Simulation summary

We ran r2SCAN on HSE06 geometries on magnesium substituting for zirconium adjacent to nitrogen substituting for oxygen in monoclinic zirconia (charge +2, spin 1/2, on the O site with 3 Zr at a mean 2.09 Å, about C1 symmetry, nucleus: Zr with 7 O at 2.05 to 2.29 Å, 3.09 Å from the atom with the most spin) (remark: the isotropic part lacks core polarization; in a test radical the isotropic part was over 25% off the all-electron value) and found that its axial ⁹¹Zr hyperfine coupling b (A∥ = a + 2b) is -3.14 MHz.
When a free-standing 0.69 nm thick (100) film of niobium arsenide (NbAs) (I4₁md) (4 atomic layers thick, top surface covered by an ordered chlorine overlayer at 2.4 atoms nm⁻², T = 300 K, current ∥ [001]) is calculated with RPBE on rescaled r2SCAN geometries (remark: not checked against measurements; a slightly lower magnetic state may exist), the ballistic conductance per width (Fermi level shifted by -0.2 eV) is 0.820 G₀/nm, the ballistic conductance per width (Fermi level shifted by -0.1 eV) is 1.36 G₀/nm, the ballistic conductance per width (Fermi level shifted by +0.1 eV) is 1.58 G₀/nm and the ballistic conductance per width (Fermi level shifted by +0.2 eV) is 1.50 G₀/nm.
We ran GGA-PBEsol on gallium antimonide (GaSb) (F4̄3m) (under [221] uniaxial tensile stress) (remark: not checked against measurements) and found that its engineering tensile strain at the peak stress is 17.5 %.
When a single Mo adatom on Mo(110) with W in a quarter of its top layer is calculated with transition-state theory on RPBE with r2SCAN+rVV10's prefactor (remark: not checked against measurements; the added element's arrangement is assumed), the rate per path of hopping in the easiest direction (25 °C) is 47 s⁻¹, the rate per path of hopping in the easiest direction (100 °C) is 6400 s⁻¹ and the rate per path of hopping in the easiest direction (250 °C) is 1.7e+06 s⁻¹.